La3Mn4Si6 (P-3m1)
functional: DFT (PBE)
largest local spin magnetic moment μ_spin: 2.390 μB

tetragonal CuGe2Zn3O6 (P4mm), on the lattice of CuGe2Sn3O6
functional: rSCAN
largest local spin magnetic moment μ_spin: 0.000 μB